Simulation summary

PBEsol run on Sn5SSe4 (R-3m), (11-20) surface, 4.2 Å film finished: γ_surf = 0.23 J m-2